Calculated properties

Crystal  Case  Theory  Remark  Result
InAs model cluster InCl$_{2}$(H$_{2}$O)-AsH$_{2}$ at the second intermediate of its indium–arsenic bond cleavage by H$_{3}$PO$_{4}$ in aqueous medium  3 further explicit waters, etchant at 1 mol/L, a path on which the metal first binds the new group; at this point: with the bond whole and a new group other than water on the metal  ωB97M-V/SMD//B3LYP-D4  -  In-As Wiberg bond order (bond to the leaving group) 0.55; intrinsic atomic orbital charge on the central In 1.19 e; intrinsic atomic orbital charge on the leaving As 0.32 e
the second intermediate in the aqueous cleavage of the In-As bond of In(OH)2(H2O)-AsH2 (a cluster model of InAs) by HF  3 further explicit waters, etchant at 1 mol/L, a path on which the metal first binds the new group; at this point: with the bond whole and a new group other than water on the metal  ωB97M-V/SMD//B3LYP-D4  -  In-As Wiberg bond order (bond to the leaving group) 0.50; intrinsic atomic orbital charge on the central In 1.51 e; intrinsic atomic orbital charge on the leaving As 0.30 e; In-F Wiberg bond order (new bond) 0.43
first intermediate on the reaction profile for In-As bond breaking in water with HCl as the etchant (InAs represented by the InCl$_{2}$(H$_{2}$O)-AsH$_{2}$ cluster)  3 further explicit waters, etchant at 1 mol/L, its parts already together, a path on which the metal first binds the new group; at this point: with the bond whole and a new group other than water on the metal  ωB97M-V/SMD//B3LYP-D4  -  In-As Wiberg bond order (bond to the leaving group) 0.94; intrinsic atomic orbital charge on the central In 0.91 e; intrinsic atomic orbital charge on the leaving As -0.13 e
the second intermediate in the aqueous cleavage of the In-As bond of In(OH)2(H2O)-AsH2 (a cluster model of InAs) by H2SO4  3 further explicit waters, etchant at 1 mol/L, its parts already together, a path on which the metal first binds the new group; at this point: with the bond whole and a new group other than water on the metal  ωB97M-V/SMD//B3LYP-D4  -  In-As Wiberg bond order (bond to the leaving group) 0.57; intrinsic atomic orbital charge on the central In 1.43 e; intrinsic atomic orbital charge on the leaving As 0.32 e
TS2 (aqueous In–As cleavage by HF$_{2}$⁻, In(OH)$_{2}$(H$_{2}$O)-AsH$_{2}$ cluster model of InAs)  3 further explicit waters, etchant at 1 mol/L, a path on which the metal first binds the new group; at this point: H transfer  ωB97M-V/SMD//B3LYP-D4  -  In-As Wiberg bond order (bond to the leaving group) 0.72; intrinsic atomic orbital charge on the central In 1.41 e; intrinsic atomic orbital charge on the leaving As 0.10 e
first intermediate in the aqueous oxidation of the In-As bond of In(OH)2(H2O)-AsH2 (a cluster model of InAs) by H2O2 with H3O⁺  3 further explicit waters, etchant at 1 mol/L, its parts already together, multistep oxidation; at this point: with the bond whole and no new group other than water on the metal after the oxidant has split  ωB97M-V/SMD//B3LYP-D4  -  In-As Wiberg bond order (bond to the leaving group) 0.70; intrinsic atomic orbital charge on the central In 1.42 e; intrinsic atomic orbital charge on the leaving As 0.84 e
the first intermediate in the aqueous cleavage of the In-As bond of In(OH)2(H2O)-AsH2 (a cluster model of InAs) by acetic acid  3 further explicit waters, etchant at 1 mol/L, a path on which the metal first binds the new group; at this point: with the bond whole and a new group other than water on the metal  ωB97M-V/SMD//B3LYP-D4  -  In-As Wiberg bond order (bond to the leaving group) 0.96; intrinsic atomic orbital charge on the central In 1.28 e; intrinsic atomic orbital charge on the leaving As -0.15 e
first transition state in the aqueous oxidation of the In-As bond of In(OH)2(H2O)-AsH2 (a cluster model of InAs) by HO2⁻  3 further explicit waters, etchant at 1 mol/L, multistep oxidation; at this point: As-O forms and O-O breaks  ωB97M-V/SMD//B3LYP-D4  probably too high, as this functional overestimates saddles with a long O-O bond  In-As Wiberg bond order (bond to the leaving group) 0.80; intrinsic atomic orbital charge on the central In 1.33 e; intrinsic atomic orbital charge on the leaving As -0.02 e